Computed values

Crystal & Case & Method & MLIP-BTE fraction of phonon thermal conductivity arising from intermode tunneling at 200 K [%] & Fraction of the scattering of heat-carrying phonons arising from four-phonon (4ph) processes at 200 K in a Boltzmann transport calculation with a machine learning interatomic potential (MLIP) [%] & MLIP-BTE mean free path Λ_50 at 50% thermal conductivity accumulation at 200 K [nm] \\
\hline
orthorhombic perovskite lanthanum yttrium oxide & temperature: 200 & Boltzmann equation in PET-MAD, on a structure that the potential relaxed and DFT didn't & 22 & 11 & 11.0 \\